DFT results

transition-state theory on r2SCAN+rVV10 (no better than guessing on published processes) predicts that the initial uptake of tetrakis(ethylmethylamido)hafnium with no inhibitor on amorphous MoO3 with 4.1 OH per nm² (a model of molybdenum's native oxide) versus amorphous SiO2 with 4.1 OH per nm² (precursor at 10 Pa) (remark: this method missed its lab check on sticking probabilities; first steps on ideal surfaces, not a film's selectivity; one patch of a glass that a learned potential made; the slab has a lower form; this approach missed its lab check on selectivity; uptake on SiO2 may be too high; uptake on oxidised Mo may be too high) has a decimal log of the ratio of uptake rates on oxidized Mo and on SiO2 at 150 °C of 0.0, a decimal log of the ratio of uptake rates on oxidized Mo and on SiO2 at 250 °C of 0.0 and a decimal log of the ratio of uptake rates on oxidized Mo and on SiO2 at 350 °C of 0.0.